First-principles data

gaseous Mg(NMe2)(OH), name: (dimethylamido)(hydroxo)magnesium
functional: binary-encounter-Bethe (BEB) theory on G0W0 levels//ωB97X-D3(BJ)
remark: not checked against measurements
total ionization cross section at an incident electron energy of 8 eV: 0.0398 Å²
total ionization cross section at an incident electron energy of 10 eV: 0.466 Å²
total ionization cross section at an incident electron energy of 12 eV: 1.11 Å²
total ionization cross section at an incident electron energy of 15 eV: 2.61 Å²
total ionization cross section at an incident electron energy of 20 eV: 5.65 Å²
total ionization cross section at an incident electron energy of 30 eV: 9.83 Å²

gaseous GeMe3(NEtMe), name: (ethylmethylamino)trimethylgermane
functional: binary-encounter-Bethe (BEB) theory on G0W0 levels//ωB97X-D3(BJ)
remark: not checked against measurements
total ionization cross section at an incident electron energy of 8 eV: 0.00324 Å²
total ionization cross section at an incident electron energy of 10 eV: 0.375 Å²
total ionization cross section at an incident electron energy of 12 eV: 1.16 Å²
total ionization cross section at an incident electron energy of 15 eV: 3.56 Å²
total ionization cross section at an incident electron energy of 20 eV: 9.42 Å²
total ionization cross section at an incident electron energy of 30 eV: 17.7 Å²

gaseous Ru(EtCp)(dmpd), name: (2,4-dimethylpentadienyl)(ethylcyclopentadienyl)ruthenium (DER)
functional: binary-encounter-Bethe (BEB) theory on G0W0 levels//ωB97X-D3(BJ)
remark: not checked against measurements
total ionization cross section at an incident electron energy of 8 eV: 0.315 Å²
total ionization cross section at an incident electron energy of 10 eV: 2.15 Å²
total ionization cross section at an incident electron energy of 12 eV: 4.49 Å²
total ionization cross section at an incident electron energy of 15 eV: 9.61 Å²
total ionization cross section at an incident electron energy of 20 eV: 19.4 Å²
total ionization cross section at an incident electron energy of 30 eV: 33.1 Å²

gaseous HfH, name: hafnium monohydride
functional: binary-encounter-Bethe (BEB) theory on G0W0 levels//ωB97X-D3(BJ)
remark: not checked against measurements
total ionization cross section at an incident electron energy of 8 eV: 0.777 Å²
total ionization cross section at an incident electron energy of 10 eV: 2.06 Å²
total ionization cross section at an incident electron energy of 12 eV: 3.21 Å²
total ionization cross section at an incident electron energy of 15 eV: 4.73 Å²
total ionization cross section at an incident electron energy of 20 eV: 6.33 Å²
total ionization cross section at an incident electron energy of 30 eV: 7.62 Å²

gaseous WCp(CO)2(NO), name: dicarbonyl(cyclopentadienyl)(nitrosyl)tungsten
functional: binary-encounter-Bethe (BEB) theory on G0W0 levels//ωB97X-D3(BJ)
remark: not checked against measurements
total ionization cross section at an incident electron energy of 8 eV: 0.0697 Å²
total ionization cross section at an incident electron energy of 10 eV: 1.08 Å²
total ionization cross section at an incident electron energy of 12 eV: 2.54 Å²
total ionization cross section at an incident electron energy of 15 eV: 4.73 Å²
total ionization cross section at an incident electron energy of 20 eV: 10.0 Å²
total ionization cross section at an incident electron energy of 30 eV: 18.1 Å²

gaseous Mn(MeCp), name: (methylcyclopentadienyl)manganese
functional: binary-encounter-Bethe (BEB) theory on G0W0 levels//ωB97X-D3(BJ)
remark: not checked against measurements
total ionization cross section at an incident electron energy of 8 eV: 0.265 Å²
total ionization cross section at an incident electron energy of 10 eV: 1.28 Å²
total ionization cross section at an incident electron energy of 12 eV: 2.33 Å²
total ionization cross section at an incident electron energy of 15 eV: 4.37 Å²
total ionization cross section at an incident electron energy of 20 eV: 8.25 Å²
total ionization cross section at an incident electron energy of 30 eV: 13.7 Å²

gaseous TiF2, name: titanium difluoride
functional: binary-encounter-Bethe (BEB) theory on G0W0 levels//ωB97X-D3(BJ)
remark: not checked against measurements
total ionization cross section at an incident electron energy of 8 eV: 0.00737 Å²
total ionization cross section at an incident electron energy of 10 eV: 0.191 Å²
total ionization cross section at an incident electron energy of 12 eV: 0.415 Å²
total ionization cross section at an incident electron energy of 15 eV: 0.773 Å²
total ionization cross section at an incident electron energy of 20 eV: 1.98 Å²
total ionization cross section at an incident electron energy of 30 eV: 3.71 Å²

gaseous HfF(NH2), name: amidofluorohafnium
functional: binary-encounter-Bethe (BEB) theory on G0W0 levels//ωB97X-D3(BJ)
remark: not checked against measurements; the spin-orbit correction may lower a closed shell slightly too much
total ionization cross section at an incident electron energy of 8 eV: 0.470 Å²
total ionization cross section at an incident electron energy of 10 eV: 1.35 Å²
total ionization cross section at an incident electron energy of 12 eV: 2.20 Å²
total ionization cross section at an incident electron energy of 15 eV: 3.35 Å²
total ionization cross section at an incident electron energy of 20 eV: 5.24 Å²
total ionization cross section at an incident electron energy of 30 eV: 7.51 Å²

gaseous Hf(NH2), name: amidohafnium
functional: binary-encounter-Bethe (BEB) theory on Hartree-Fock orbitals with an ωB97M-V threshold
remark: not checked against measurements; its ionization threshold is unsure
total ionization cross section at an incident electron energy of 8 eV: 1.16 Å²
total ionization cross section at an incident electron energy of 10 eV: 2.63 Å²
total ionization cross section at an incident electron energy of 12 eV: 3.86 Å²

gaseous MgCp2(OH2), name: aquabis(cyclopentadienyl)magnesium
functional: binary-encounter-Bethe (BEB) theory on Hartree-Fock orbitals with an ωB97M-V threshold
remark: not checked against measurements
total ionization cross section at an incident electron energy of 8 eV: 0.125 Å²
total ionization cross section at an incident electron energy of 10 eV: 1.76 Å²
total ionization cross section at an incident electron energy of 12 eV: 3.53 Å²
total ionization cross section at an incident electron energy of 15 eV: 6.15 Å²
total ionization cross section at an incident electron energy of 20 eV: 11.5 Å²
total ionization cross section at an incident electron energy of 30 eV: 19.6 Å²

gaseous ZrCpMe, name: (cyclopentadienyl)(methyl)zirconium
functional: binary-encounter-Bethe (BEB) theory on G0W0 levels//ωB97X-D3(BJ)
remark: not checked against measurements
total ionization cross section at an incident electron energy of 8 eV: 0.863 Å²
total ionization cross section at an incident electron energy of 10 eV: 2.17 Å²
total ionization cross section at an incident electron energy of 12 eV: 3.85 Å²
total ionization cross section at an incident electron energy of 15 eV: 6.68 Å²
total ionization cross section at an incident electron energy of 20 eV: 11.3 Å²
total ionization cross section at an incident electron energy of 30 eV: 17.4 Å²

gaseous Si(NCO), name: (isocyanato)silicon
functional: binary-encounter-Bethe (BEB) theory on G0W0 levels//ωB97X-D3(BJ)
remark: not checked against measurements
total ionization cross section at an incident electron energy of 8 eV: 0.147 Å²
total ionization cross section at an incident electron energy of 10 eV: 0.535 Å²
total ionization cross section at an incident electron energy of 12 eV: 0.887 Å²
total ionization cross section at an incident electron energy of 15 eV: 1.93 Å²
total ionization cross section at an incident electron energy of 20 eV: 3.63 Å²
total ionization cross section at an incident electron energy of 30 eV: 6.04 Å²